Simulation summary

anatase-type SnO₂ [I4₁/amd] / DFT-r2SCAN / energy relative to the Fddd structure -425.4 meV/atom
TiSi₂ [Fm-3m] / DFT-PBE (remark: doubtful: it includes the strain energy of another functional's geometry) / energy relative to the Fddd structure 699.9 meV/atom